DFT results

[N12] orthorhombic NiZr3O (Cmcm), point defect Si_Ni, on 1 of 6 sublattice sites: density of states N(E) averaged over approximately E_F ± 0.4 eV = 0.715 states/eV per atom
[GGA-PBEsol] tetragonal Pd6CoMn (P4/mmm), neutral point defect V_Co, 32-atom supercell: density of states N(E) averaged over approximately E_F ± 0.4 eV = 1.117 states/eV per atom, degree of spin polarisation around E_F = -24.68 %, total spin moment m_s of the cell = 28.46 μ_B, maximum spin magnetic moment on a single atom = 3.916 μ_B
[HSE] PdAu3In2 (C2/m), Cd substituting for Au (next to 8 Au, 3 In and 1 Pd), 1 in 18: density of states N(E) averaged over approximately E_F ± 0.4 eV = 0.260 states/eV per atom
[GGA-PBEsol] monoclinic Ga9Zn3Sr (C2/m), point defect Si_Ga (site 1 of 5), 11.1% Si substitution: density of states N(E) averaged over approximately E_F ± 0.4 eV = 0.349 states/eV per atom